Simulation summary

We ran DFT (LDA) on BiBa (P6̄m2, no. 187) (remark: doubtful: it includes the strain energy of another functional's geometry) and found that its ΔE_f is -0.9 eV/atom.
When CdZnTe2 (I-42d) is calculated with DFT-PBEsol, the mean atomic volume is 31 A^3/atom.
When In₂LiKSe₄ (I4̄, no. 82) is calculated with DFT-r2SCAN, the mean atomic volume is 30 A^3/atom.
When PdIrSi (F4̄3m, no. 216) is calculated with DFT-PBEsol, the mean atomic volume is 15 A^3/atom.
We ran DFT-PBEsol on Al₅Ru₃ (I4mm, no. 107) and found that its compression modulus is 169 GPa.
We ran PET-OMAD-S (machine-learned potential) on AlGa₄As₃N₂ (C2, no. 5) (at 12 GPa) and found that its min. optical phonon freq. at Γ (imag. as negative) is 102.4 1/cm.
When AlMgY₂ (P4/mmm, no. 123) is calculated with DFT-PBEsol, the DOS within ~0.2 eV of E_F is 0.679 states/eV per atom, the mean magnitude of the group velocity on the Fermi surface is 2.932 10⁵ m/s, the G_VRH is 32.68 GPa, the Hill Young's modulus E_H is 81.84 GPa, the elastic modulus C11 is 76.55 GPa and the elastic modulus C12 is 43.20 GPa.
When BeNaP (P6̄m2, no. 187) is calculated with DFT-PBEsol, the static ε_r is 11.
We ran DFT-PBEsol on GaNaS₂ (P3̄m1, no. 164) and found that its average electron effective mass is 0.45 m0.
When Tl₂SCl₆ (Immm, no. 71) is calculated with DFT-PBEsol, the mean atomic volume is 25 A^3/atom.
We ran rVV10 on Ni₅PTe₂ (I4/mmm, no. 139) and found that its mean atomic volume is 17 A^3/atom.
When AuCaAs (P6̄m2, no. 187) is calculated with DFT-HSE06, the ΔE_f is -0.9 eV/atom.
When La2Ni2SiAs (P-6m2) is calculated with DFT-HSE06, the DOS within ~0.2 eV of E_F is 0.324 states/eV per atom.
When In₃SbS₃ (Cm, no. 8) is calculated with DFT-HSE06, the mean atomic volume is 31 A^3/atom.
We ran r2SCAN+rVV10 on Ni₂RuW (I4/mmm, no. 139) and found that its mean atomic volume is 12 A^3/atom.
We ran DFT-r2SCAN on BaSrSe2O6 (R-3) (+1.5% uniaxial strain along [1-100]) and found that its unit cell dimension a is 5.924 Å, its c-axis lattice parameter is 17.93 Å, its density is 4.418 g/cm^3, its mean distance to the closest neighbouring atom is 1.895 Å, its shortest Ba–neighbor distance in the first coordination shell is 2.798 Å and its longest Ba–neighbour distance in the first coordination sphere is 2.813 Å.